Simulation summary

r²SCAN run on cubic Co4MgSc (F-43m), (110) facet, outermost layer ScMgCo2, subsurface 2 Co finished: E_vac − E_F = 3.79 eV
r²SCAN run on tetragonal FePd2 (I4/mmm), (101) facet, outermost layer Fe, subsurface Pd finished: E_vac − E_F = 4.24 eV
r²SCAN run on monoclinic Ge2N2Sr3 (P21/m), (20-1) facet, outermost layer Sr, subsurface Sr and Ge finished: E_vac − E_F = 2.86 eV
r²SCAN run on tetragonal BaNb7O9 (P4/mmm), (001) facet, outermost layer 2 O, subsurface Nb finished: E_vac − E_F = 3.01 eV
r²SCAN run on orthorhombic CaGa (Cmcm), (010) facet, outermost layer Ca, subsurface Ga finished: E_vac − E_F = 2.72 eV
r²SCAN run on tetragonal Mg3NiSc4 (P4/mmm), (001) facet, outermost layer Sc, subsurface Ni finished: E_vac − E_F = 3.54 eV
r²SCAN run on tetragonal Nb4NiP (P4/mcc), (001) facet, outermost layer NiP, subsurface 4 Nb finished: E_vac − E_F = 4.36 eV
r²SCAN run on Mn2As (P4/nmm), (101) surface, ending in Mn over Mn and As finished: E_vac − E_F = 3.16 eV